Computed values

With r2SCAN+rVV10, we obtain for PbCPH6Cl3 (Pm, no. 6) a computed direct band gap of 2.70 eV and a computed SOC-corrected band gap of 1.59 eV.
Calculations on CaMg3Cu8 (R3m, no. 160) with r²SCAN (remark: metallic, and in good metals electrons carry most of the heat) yield a Pugh's ratio B/G of 2.40, a speed of sound (longitudinal) of 5.00 km/s, a S-wave velocity V_S of 2.59 km/s, an average sound speed v_avg of 2.90 km/s, a θ_D of 352 K and a κ_ph,min of 0.94 W/m-K.